Pb substituting for In in Pt7In (space group Fm-3m) (1 in 4) was studied in r²SCAN, where its lattice constant a equals 7.973 Å, its mean distance from the doped site to its 12 nearest neighbours equals 2.856 Å and its change in volume per atom equals 0.804 %. Within mBEEF, I_{Pb}^× (8-fold site) in Pb4F7I (space group Cmcm) (24-atom simulation cell, with respect to the elemental phases) (remark: doubtful: it includes the strain energy of another functional's geometry) is found to have a formation energy of 6.20 eV. TaW2Mo2Si10 (space group I4/mmm) was studied in GGA-PBEsol, where its bulk modulus equals 219 GPa. Within HSE, V_{Si}^× (next to 1 Mo, 5 Si and 4 W) in TaWMoSi6 (space group I4mm) (supercell of 36 atoms) is found to have a density of states within about 0.4 eV of the Fermi level of 0.246 states/eV per atom.